First-principles data

Q: What does HSE give for an oxygen divacancy in cubic In₂O₃?
A: The metastable transition level (4+/3+) above Ev is 1.75 eV, the metastable transition level (4+/3+) below Ec is 0.85 eV, the metastable triple donor level (3+/2+) above Ev is 1.30 eV and the metastable triple donor level (3+/2+) below Ec is 1.31 eV.

Q: What does r²SCAN give for a B-on-Si substitution neighboring a N-on-O substitution in zircon-type HfSiO₄ (remark: B_Si–N_O(+1) has rearranged away from the named sites)?
A: The metastable double donor level (2+/+) above Ev is 0.39 eV and the metastable donor level (+/0) above Ev is 1.62 eV.

Q: What does HSE give for a C-on-O substitution neighboring F in an interstitial position in monoclinic ZrO₂ (P2₁/c) (remark: C_O–F_i(+2) can rearrange into a lower defect; C_O–F_i can rearrange into a lower defect)?
A: The metastable double donor level (2+/+) above Ev is 3.26 eV and the metastable double donor level (2+/+) below Ec is 1.94 eV.

Q: What does HSE give for an Al-on-Hf substitution neighboring a Sc-on-Hf substitution in polar orthorhombic HfO₂ (Pca2₁)?
A: The metastable double acceptor level (-/2-) above Ev is 1.31 eV and the metastable double acceptor level (-/2-) below Ec is 4.77 eV.

Q: What does r²SCAN give for Al on Zn's site next to In on Zn's site in zinc-blende ZnSe (F-43m)?
A: The metastable double donor level (2+/+) above Ev is 1.78 eV and the metastable donor level (+/0) above Ev is 1.79 eV.

Q: What does PBE0 give for F on O's site next to a vacancy of N in Si2N2O (Cmc21) (remark: F_O–v_N can rearrange into a lower defect)?
A: The metastable double donor level (2+/+) above Ev is 2.55 eV.

Task: estimate the r²SCAN result for an Al-on-Zn substitution neighboring a N-on-O substitution in InGaZnO₄ (P2/m) (an ordered alloy) (remark: Al_Zn–N_O(+5) has rearranged away from the named sites; Al_Zn–N_O(+5) may not be converged; the host may rearrange around Al_Zn–N_O(+5)).
Answer: metastable transition level (5+/4+) above Ev 0.05 eV

Q: What does HSE give for a Be-on-B substitution neighboring a C-on-B substitution in BN (F4̄3m)?
A: The metastable double acceptor level (-/2-) above Ev is 5.45 eV and the metastable double acceptor level (-/2-) below Ec is 0.34 eV.

Q: What does HSE give for a Zn-on-Ga substitution neighboring a missing Sb atom in cubic GaSb (remark: the host may rearrange around Zn_Ga–v_Sb(-2))?
A: The metastable double acceptor level (-/2-) above Ev is 0.45 eV and the metastable double acceptor level (-/2-) below Ec is 0.31 eV.

Task: estimate the r²SCAN result for a Ta-on-Sn substitution neighboring a missing Sn atom in rutile SnO₂ (remark: Ta_Sn–v_Sn can rearrange into a lower defect).
Answer: metastable double acceptor level (-/2-) above Ev 0.85 eV

Task: estimate the r²SCAN result for As on Si's site next to interstitial O in α-quartz SiO2 (P3221).
Answer: metastable double acceptor level (-/2-) above Ev 6.08 eV

Task: estimate the HSE result for a Li-on-Ga substitution neighboring a P-on-N substitution in wurtzite GaN (remark: Li_Ga–P_N(+2) can rearrange into a lower defect; Li_Ga–P_N can rearrange into a lower defect).
Answer: metastable double donor level (2+/+) above Ev 1.72 eV and metastable double donor level (2+/+) below Ec 1.48 eV

Task: estimate the HSE result for a Be-on-Ga substitution neighboring a missing O atom in monoclinic Ga₂O₃.
Answer: metastable donor level (+/0) above Ev 4.17 eV, metastable donor level (+/0) below Ec 0.01 eV, metastable acceptor level (0/-) above Ev 2.96 eV and metastable acceptor level (0/-) below Ec 1.23 eV

Task: estimate the r²SCAN result for a Ge-on-La substitution neighboring a N-on-O substitution in A-La₂O₃ (remark: some electrons of Ge_La–N_O(-4) may be the host's own).
Answer: metastable transition level (3-/4-) above Ev 3.69 eV

Q: What does r²SCAN give for a Ge-on-Si substitution neighboring a Ti-on-Si substitution in β-Si₃N₄ (P6₃/m)?
A: The metastable double acceptor level (-/2-) above Ev is 4.54 eV.

Task: estimate the r²SCAN result for a C-on-Al substitution neighboring a Ti-on-Al substitution in α-Al₂O₃ (R3̄c) (remark: C_Al–Ti_Al(-3) has rearranged away from the named sites).
Answer: metastable triple acceptor level (2-/3-) above Ev 4.96 eV